Computed values

An ordered alloy formed by replacing 1 out of every 8 P atoms with Te in indium phosphide (InP) (space group F-43m, cubic) (neutral In8P7Te cell of symmetry F-43m, in tension along [111], other stresses relaxed) was studied in r²SCAN, where its In-P bond length (most elongated bond of this type) under a tensile strain of 12.5% equals 2.867 Å, its In-P bond length (most elongated bond of this type) under a tensile strain of 15% equals 2.975 Å, its In-P bond length (most elongated bond of this type) under a tensile strain of 16.7% equals 3.089 Å, its In-P bond length (most elongated bond of this type) under a tensile strain of 17.5% equals 3.134 Å, its In-P bond length (most elongated bond of this type) under a tensile strain of 18.8% equals 3.246 Å and its In-P bond length (most elongated bond of this type) under a tensile strain of 20% equals 3.406 Å.